First-principles data

The band of the O-H stretch of OH bonded to Ru and Si (one mode per cell) at the reacting site after the step O-Ru(C5H5)* + H2O → O-Ru(OH)* + CpH (earlier: RuCp2 binds at O-H and loses Cp as CpH) on low-cristobalite SiO$_{2}$(101) (single-silanol coverage: 4.9 nm⁻²) (simulation cell of 1.6 nm²) was studied in rev-vdW-DF2 (remark: not checked against measurements; the product may have lower forms), where its infrared intensity (per cell, field normal to the surface) equals 29 km/mol.